Computed values

Within DFT (r2SCAN), VAu₇ in Fm-3m, no. 225 is found to have a CIELAB lightness L* of 86, a colour parameter a* of 4, a b* of 11 and a CIE 1976 a,b chroma of 12. Within r2SCAN+rVV10 shifted to the HSE06 gap, Cs₂Ho₂HfS₆ in C2/m, no. 12 is found to have an index of refraction at 589 nm for light polarized perpendicular to the ab-plane of 2.22, a refractive index n along [100] at λ = 589 nm of 2.38 and an index of refraction for b-polarized light (589 nm) of 2.38. Ag2CrV2S6 in C2/m was studied in DFT (r2SCAN), where its avg. Bader charge (Ag) equals 0.39 e, its avg. Bader charge (Cr) equals 1.37 e, its avg. Bader charge (V) equals 1.57 e and its avg. Bader charge (S) equals -0.88 e. Within r2SCAN+rVV10 shifted to the HSE06 gap, LiTl2CuS2 in Ibam is found to have a refractive index n along [100] at λ = 589 nm of 3.95, an index of refraction for b-polarized light (589 nm) of 3.71 and a n (E ∥ c, λ = 589 nm) of 4.19. Ca₃PdPt₆B₂ in R-3m, no. 166 was studied in DFT (r2SCAN), where its density of electronic states at εF equals 0.18 per eV per atom. Within DFT (r2SCAN), BaLa₂CuO₅ in I4/mcm, no. 140 is found to have an in-plane electron effective mass m*ab of 26 mₑ and an electron effective mass along [001] of 7.8 mₑ. Within r2SCAN+rVV10, KTlCdSe2 in C2/m is found to have an electron effective mass along [001] of 0.38 mₑ, a b-axis electron effective mass of 0.42 mₑ and an effective mass of electrons normal to the (100) plane of 25 mₑ. Ba₂InReO₆ in Fm-3m, no. 225 was studied in DFT (r2SCAN), where its bulk modulus divided by modulus of rigidity equals 2.63, its longitudinal elastic wave velocity (vl) equals 5.51 km s⁻¹, its S-wave velocity VS equals 2.77 km s⁻¹, its Debye sound velocity vD equals 3.11 km s⁻¹, its characteristic Debye temperature Θ equals 384 K and its κL,min equals 1.1 W/(m K). Within DFT (r2SCAN), Hf₄NiAs in I422, no. 97 is found to have a density of electronic states at εF of 1.04 per eV per atom. Tl3Ac2NpS6 in C2/m was studied in r2SCAN+rVV10, where its magnetic moment per atom equals 0.0 μ_B/atom. BiSc₄Te₃ in I4/mmm, no. 139 was studied in r2SCAN+rVV10, where its calculated Eg^SOC equals 0.00 eV. Within DFT (r2SCAN), Hf₂SiP₃ in P-4m2, no. 115 is found to have an intraband plasma frequency of 4.11 eV, an rms band velocity at the Fermi level of 6.72 ×10⁵ m/s, an interconnect figure of merit ρλ of 21.1 ×10⁻¹⁶ Ω m², a smallest principal plasma frequency of 1.91 eV, a largest principal value of ωp of 4.84 eV and a ρλ product along the best axis of 15.6 ×10⁻¹⁶ Ω m². CaGa₄O₇ in C2/c, no. 15 was studied in DFT (r2SCAN), where its hole effective mass mh* at 3° from [001] equals 1.0 mₑ and its hole eff. mass (3° from bc-plane normal) equals 34 mₑ. Ba2InTcO6 in Fm-3m was studied in DFT (r2SCAN), where its saturation magnetization equals 0.17 T and its DOS spin polarization at EF equals 100 %. Within DFT (r2SCAN), Hf₆CoAl₂ in P-62m, no. 189 is found to have an ε1 at 633 nm of 5.0 and an Im(ε) at 633 nm of 18. Within r2SCAN shifted to the HSE06 gap, EuAl₃(BO₃)₄ in C2, no. 5 is found to have a RI (long-wavelength limit) of 1.75, an ion-clamped dielectric constant of 3.06, an index of refraction at 589 nm of 1.80, a birefringence Δn at long wavelengths of 0.110, a 589 nm birefringence of 0.156 and an Abbe's number of 11.